Q: What does DFT (LDA) give for the (110) face of AgFeSc$_2$ [P4/mmm, No. 123] (4.4 Å thick layer) (remark: doubtful)?
A: The calculated E$_{gap}$ is 0.00 eV.

Q: What does DFT-r2SCAN give for VTa$_2$O$_6$ [C2/m, No. 12]?
A: The calculated E$_{gap}$ is 1.01 eV.

Task: estimate the HSE06+D3 result for a 2D form of Pt$_2$ZrS$_6$ [C2/m, No. 12] (1 monolayer).
Answer: calculated E$_{gap}$ 2.16 eV

Q: What does DFT-HSE06 give for the (110) face of Pt$_3$V$_2$ [I4/mmm, No. 139] (5.7 Å thick layer)?
A: The calculated E$_{gap}$ is 0.00 eV.

Q: What does DFT-PBEsol give for Bi$_3$YLa$_3$Sb [Amm2, No. 38]?
A: The calculated E$_{gap}$ is 0.00 eV.

Q: What does DFT (LDA) give for the (010) face of AlIn$_2$N$_2$P [Imm2, No. 44] (10.0 Å thick layer)?
A: The calculated E$_{gap}$ is 0.00 eV.

Task: estimate the HISS result for the (11-20) surface of Ru2Ni2Cu3 [R3m] (5.1 Å film).
Answer: calculated E$_{gap}$ 0.00 eV

Task: estimate the DFT (LDA) result for the (111) face of NiCo$_3$ [Pm-3m, No. 221] (10.0 Å thick layer).
Answer: calculated E$_{gap}$ 0.00 eV

Task: estimate the DFT-HSE06 result for the (0001) face of AlCuW [P3$_1$12, No. 151] (10.6 Å thick layer).
Answer: calculated E$_{gap}$ 0.00 eV

Task: estimate the DFT-HSE06 result for the (100) face of Pd$_6$LaTe$_2$ [I4mm, No. 107] (4.1 Å thick layer).
Answer: calculated E$_{gap}$ 0.00 eV

Q: What does BEEF-vdW give for In$_4$GeSb$_2$Se [Fmm2, No. 42]?
A: The calculated E$_{gap}$ is 0.00 eV.

Q: What does sX-LDA give for a 2D form of Pb$_2$CaBr$_6$ [C2/m, No. 12] (thickness of 2 layers)?
A: The calculated E$_{gap}$ is 3.76 eV.